Calculated properties

Compound  Case  Theory  Shortest nonbonded distance from adsorbate F to surface Si [Å]  Largest change in C-F bond length on adsorption [Å]
adsorbed CF4 on alpha-quartz SiO2(0001), 9.7 geminal SiOH/nm²  0.70 intact molecules per nm²  r²SCAN+rVV10  3.23  0.009